With DFT-PBEsol, we obtain for the (110) surface of Pb5Se4Te [I4/mmm] (12.4 Å film) an ionization potential (IP) of 4.40 eV.
Calculations on Sr₂ZrSnO₆(010) surface [P2₁/c] (5.8-Å-thick slab) with DFT-r2SCAN yield an ionization potential (IP) of 5.25 eV.